DFT results

compound	space group	system	functional	remark	result
Ag2 Fr1 K1 Te2	P-3m1, No. 164	-	r2SCAN	-	lattice parameter along the a axis 4.821 Å; unit-cell edge length c 10.54 Å; volumetric mass density 5.740 g/cm^3; avg. NN distance rNN 3.132 Å; average bond length from Ag to its 3 closest atoms 2.784 Å
Co4 Mg1 Zr1	F-43m, No. 216	-	PBEsol	-	VRH shear modulus G 72.26 GPa; Young's modulus (Voigt–Reuss–Hill average) 189.8 GPa; elastic stiffness constant C11 246.7 GPa; elastic stiffness constant C12 131.2 GPa; elastic stiffness constant C44 83.96 GPa; Poisson's ratio νH in the Hill approximation 0.314
Au1 Ca1 Co1 Si2	I-4m2, No. 119	-	PBEsol+DMFT	-	max. long-lived d moment (PM state) 0.601 Bohr magnetons; maximum equal-time d-shell moment 1.456 Bohr magnetons; quasiparticle mass enhancement 1/Z 1.860
Ag1 Li1 Mg1 Y1	I-4m2, No. 119	3/3 superlattice	PBEsol	-	electronic density of states near the Fermi level (within about 0.4 eV) 0.796 states/eV per atom
Ba1 Cu2 Ge4 Sr1	Amm2, No. 38	1/1 superlattice	r2SCAN	-	E_f -0.44 eV per atom
Ba1 Ga1 Pt1 Sn2	I4mm, No. 107	-	LDA	doubtful: it includes the strain energy of another functional's geometry	E_f -0.74 eV per atom
Mg4Y6AlZn	P2/c	2 + 2 superlattice	PBEsol	-	atomic volume 24.9 Å^3/atom
B2 PdAl	Pm-3m	-	rev-vdW-DF2	-	electronic density of states near the Fermi level (within about 0.4 eV) 0.324 states/eV per atom; VRH shear modulus G 50.22 GPa; Young's modulus (Voigt–Reuss–Hill average) 136.1 GPa; elastic stiffness constant C11 190.0 GPa; elastic stiffness constant C12 140.1 GPa; elastic stiffness constant C44 79.96 GPa